Computed values

formula  space group  system  method  remark  result
HfCl4 on Cl-terminated Si(111), all top-layer Si dangling bonds capped by Cl  -  coverage 0.87 per nm², intact  ωB97M-V//r2SCAN+rVV10  not checked against measurements  adsorption energy (negative if bound) -0.39 eV
the gas-phase reaction Nb(NtBu)(NEt2)3 + SiH4 → Nb(NtBu)H(NEt2)2 + SiH3(NEt2)  -  -  ωB97M-V  -  absolute wavenumber of the transition state's imaginary normal mode 243 cm-1; breaking Si-H bond length in the transition state 1.633 Å; breaking Nb-N bond length in the transition state 2.255 Å; dTS(Nb-H), forming bond 2.054 Å; dTS(N-Si), forming bond 1.964 Å
cubic NiAl (nickel monoaluminide)  Pm-3m  Zn diffusion by exchange with a vacancy, on Ni's site, paired with a vacancy of Ni  PBEsol on r2SCAN geometries  the same calculation in r2SCAN missed its lab check; an upper bound  activation energy for diffusion with a frozen-in vacancy concentration 2.65 eV
gaseous MoCl2Br⁻  -  anion of: bromodichloromolybdenum  ωB97M-V//ωB97X-D3(BJ)  -  lowest-energy spin multiplicity 5
interstitial H near the a-HfO2/a-InGaZnO4 interface  -  5.8 Å into the amorphous InGaZnO4 from interface 2, bonded to 1 O at charge +1, bonded to 1 O at charge -1  DFT-HSE06  one site in one model; one charge is only metastable; the glass itself may hold the carrier; the H stays a proton, with its electrons on the stack's own atoms; this method missed its lab check  thermodynamic charge-state transition energy (+1/-1) measured from the valence band top of amorphous InGaZnO4 3.40 eV; conduction band minimum of amorphous InGaZnO4 minus the (+1/-1) charge transition level -0.77 eV; thermodynamic charge-state transition energy (+1/-1) measured from the valence band top of amorphous HfO2 2.84 eV; conduction band minimum of amorphous HfO2 minus the (+1/-1) charge transition level 2.71 eV
Ir  Fm-3m  Ru on Ir's site at the top of the slip by 1/6[11-2] on (111)  DFT-r2SCAN  not checked against measurements  segregation energy at the site closest to the fault plane (negative = bound) 0.060 eV; ΔE_seg (most favorable site near the fault, negative = segregation favored) -0.039 eV; change in fault energy per 1% of sites, estimated for a dilute random solid solution 1.0 mJ/m²
(113) twin boundary containing interstitial C atoms in TiSi2 (Strukturbericht C54)  -  1.4 solute atoms per nm², with a the shortest axis and c the longest  DFT-PBEsol  not checked against measurements  ΔE_seg, most stable site, referenced to the like site in bulk TiSi2 (negative for binding) -1.82 eV
rutile germanium oxide  P42/mnm  Mg at an interstitial site (Mg_i), in the lowest form on its migration path  DFT-HSE06  not checked against measurements  min eig(Pij), elastic dipole tensor, q = +2, EF − E_VBM = 0 (positive for expansion) 7.0 eV; intermediate principal value of the elastic dipole tensor (positive = expansive) for charge state +2, Fermi level at the VBM 20.7 eV; maximum eigenvalue of the elastic dipole tensor Pij for q = +2 and EF = E_VBM (positive = expansive) 32.6 eV
dissociation of adsorbed H2 into 2 H adatoms on Ru(0001) with C2H5 preadsorbed at 3.9 nm⁻²  -  1.02 nm² cell  r2SCAN+rVV10//rev-vdW-DF2  not checked against measurements; an adsorbed state may be short-lived  ΔE_rxn (species adsorbed separately) -0.53 eV
cubic Al2Nb3N  P4132  r2SCAN structure  r2SCAN+SOC + Boltzmann transport with a constant mean free path  not checked against measurements  transverse orbital magnetoresistance Δρ/ρ at Bλ = 100 T nm (averaged over three axes) 6.4 %; transverse orbital magnetoresistance Δρ/ρ at Bλ = 1000 T nm (averaged over three axes) 150 %; longitudinal orbital magnetoresistance Δρ/ρ at Bℓ = 100 T nm, averaged over three axes 3.2 %; longitudinal orbital magnetoresistance Δρ/ρ at Bℓ = 1000 T nm, averaged over three axes 37 %
gaseous SiBr(OMe)3⁺  -  doublet, cation of: bromotrimethoxysilane  ωB97X-D3(BJ)  -  zero-point vibrational energy 3.541 eV
the aqueous conversion of [AgCl(H2O)2] (distorted T-shaped, singlet) to [AgCl(H2O)] (linear, singlet)  -  balanced by liquid water  r2SCAN-D4/SMD//B3LYP-D4 with no outer waters  not checked against measurements  ΔG⦵ at 25 °C -1.9 kJ/mol
aqueous conversion of [Mn(C2H7NO)(H2O)4]²⁺ (octahedral, sextet, ligand bound by 1 alcohol OH and 1 amine N, protonated at coordinated alcohol O) to [Mn(C2H7NO)(H2O)5]²⁺ (octahedral, sextet, ligand bound by 1 amine N, protonated at alcohol O)  -  balanced by liquid water; ligand, in any protonation state: ethanolamine  ωB97M-V/SMD//B3LYP-D4 with no outer waters  not checked against measurements  ΔG⦵ at 25 °C 16.6 kJ/mol
aqueous conversion of [FeCl2(OH)(H2O)]⁻ (distorted tetrahedral, quintet) to [FeCl2(OH)(H2O)2]⁻ (trigonal bipyramidal, quintet)  -  balanced by liquid water  LC-ωPBE-D3(BJ)/SMD//B3LYP-D4 with no outer waters  not checked against measurements  ΔG⦵ at 25 °C 7.7 kJ/mol
H2Se on unpassivated, bare W(110)  -  coverage 0.88 per nm², reacted: split into Se (on W) and 2 × H (on W), 2 Se-H bonds opened  r2SCAN+rVV10  this method missed its lab check; other products may be lower  energy change on reactive adsorption of the gas-phase molecule (negative if exothermic) -5.45 eV
Mg(CF3) + Cl⁻ channel of DEA to gaseous Mg(CF3)Cl  -  -  CCSD(T)//ωB97X-D3(BJ)  not checked against measurements  0 K thermochemical limit for the reaction 1.23 eV